{"formula": "CuSeS", "sg": "P213", "xc": "r²SCAN", "permittivity at 633 nm (ε1)": 3.2, "permittivity at 633 nm (ε2)": 1.6}
{"formula": "BaAlCl₅", "sg": "#15", "xc": "r2SCAN+rVV10", "formation energy [eV/atom]": -2.25}
{"formula": "Na₃HPo", "sg": "#221", "xc": "r²SCAN", "electron density of states mass [m_e]": 0.58, "effective density of conduction states at 300 K [per cm³]": 1.1e+19, "distance to the next conduction band [eV]": 2.31, "hole mass [m_e]": 0.72, "hole density of states mass [m_e]": 2.9, "effective density of valence states at 300 K [per cm³]": 1.2e+20}
{"formula": "Bi2MgTe4", "sg": "R-3m", "xc": "r2SCAN+rVV10", "distance to the next valence band [eV]": 0.52}
{"formula": "NiAu3", "sg": "P4/mmm", "xc": "r²SCAN", "states at Fermi level with spin-orbit coupling [per eV per atom]": 0.21}
{"formula": "SrCa₂YS₄", "sg": "#10", "xc": "r²SCAN", "elastic constant (C11) [GPa]": 123, "elastic constant (C12) [GPa]": 33.5, "elastic constant (C13) [GPa]": 42.4, "elastic constant (C22) [GPa]": 123, "elastic constant (C23) [GPa]": 44.9, "elastic constant (C33) [GPa]": 114}
{"formula": "RbHgZnCl₅", "sg": "#15", "xc": "r2SCAN+rVV10", "formation energy [eV/atom]": -1.44}
{"formula": "U2PH2S", "sg": "P-3m1", "xc": "r²SCAN", "plasma frequency [eV]": 0.84, "rms Fermi velocity [×10⁵ m/s]": 1.27, "resistivity times mean free path [×10⁻¹⁶ Ω m²]": 100, "lowest plasma frequency [eV]": 0.33, "highest plasma frequency [eV]": 1.00, "resistivity times mean free path along best axis [×10⁻¹⁶ Ω m²]": 69.7}
{"formula": "ScPd₆As", "sg": "#123", "xc": "r²SCAN", "electrons per atom (filled shells, As 4p)": 3.3, "band centre from the Fermi level (filled shells, As 4p) [eV]": -4.95}
{"formula": "Co3SnB", "sg": "Pm-3m", "xc": "r2SCAN+SOC", "spin magnetisation [T]": 0.53}
{"formula": "ordered FrI₀.₂₅Cl₀.₇₅", "sg": "#65", "xc": "r2SCAN+rVV10", "nearest neighbours (Fr–Cl) [Å]": 3.48, "nearest neighbours (Fr–I) [Å]": 3.78}
{"formula": "MnPd₆Pt₅", "sg": "#65", "xc": "r²SCAN", "log moment slope with log volume": 0.81, "hydrostatic bulk modulus [GPa]": 211}